DFT results

According to DFT-r2SCAN, a Ga atom (bonded to 4 O; 3.67 Å from the defect) at an O vacancy (charge +2; the missing O was bonded to 1 In and 2 Ga; nearest metals Ga at 1.9 Å, Ga at 2.0 Å, In at 2.6 Å, In at 3.0 Å and Zn at 3.5 Å) in amorphous InGaZnO4 of low density (5.24 g/cm³) (remark: not checked against measurements; a learned potential made the glass; without the cell's charged background, about 0.2 eV higher per unit of positive charge; with the core hole its sign may differ) has a Ga 1s BE shift (initial state only) vs. mean Ga BE of the defect-free film of 0.46 eV and a Ga 1s binding energy shift in the initial-state approximation, relative to the same atom without the defect of 0.23 eV.
According to DFT-r2SCAN, a Ga atom (with a share of the trapped electrons; neighbours O at 1.89, 1.98, 2.03 and 2.04 Å; nearest metal Ga at 2.45 Å; 1.5 Å from the defect) at an O vacancy (charge 0; the missing O was bonded to 3 Ga; nearest metals Ga at 1.4 Å, Ga at 1.5 Å, Ga at 2.3 Å, Ga at 3.2 Å and Ga at 3.6 Å) in Ga2O3 with an amorphous structure (remark: not checked against measurements; a learned potential made the glass; with the core hole its sign may differ) has a Ga 1s BE shift (initial state only) vs. mean Ga BE of the defect-free film of -0.51 eV and a Ga 1s binding energy shift in the initial-state approximation, relative to the same atom without the defect of -0.04 eV.
At the DFT-r2SCAN level, a Ga atom (bonded to 4 O; 3.20 Å from the defect) at an O vacancy holding one H (charge -1; as H on metal; the missing O was bonded to 1 Ga and 3 Zn; nearest metals Ga at 1.6 Å, Zn at 1.6 Å, Ga at 2.0 Å, Ga at 3.2 Å and Ga at 3.3 Å) in amorphous In-Ga-Zn oxide (In:Ga:Zn = 1:3:2) (remark: not checked against measurements; a learned potential made the glass; it may ionize in a larger cell; metals trap two of the electrons, and in HSE06 such forms are almost never as stable as charge +1; without the cell's charged background, about 0.2 eV higher per unit of positive charge; with the core hole its sign may differ) shows a Ga 1s BE shift (initial state only) vs. mean Ga BE of the defect-free film of -0.17 eV and a Ga 1s binding energy shift in the initial-state approximation, relative to the same atom without the defect of -0.04 eV.